- amorphous Ga-Zn mixed oxide with a molar Ga-to-Zn ratio of 1:5, O atom (bonded to 4 Zn; 3.54 Å from the defect) at an O vacancy (charge +2; the missing O was bonded to 1 Ga and 2 Zn; nearest metals Zn at 2.2 Å, Zn at 2.3 Å, Ga at 2.7 Å, Ga at 3.1 Å and Zn at 3.3 Å): HSE06 on r2SCAN geometries (remark: such values missed their lab check; a learned potential made the glass; includes a lasting rearrangement of the glass) quadrupole coupling C_Q of ¹⁷O 2.56 MHz
- InGaZnO₄ (amorphous, low density, 5.53 g/cm³), O atom (bonded to 2 Ga and 1 Zn; 2.87 Å from the defect) at interstitial H (charge +1; as a hydroxyl; nearest metals Ga at 2.3 Å, Zn at 2.3 Å, Zn at 2.7 Å, Ga at 2.8 Å and In at 3.0 Å): LAK on r2SCAN geometries (remark: such values missed their lab check; a learned potential made the glass) quadrupole coupling C_Q of ¹⁷O 4.98 MHz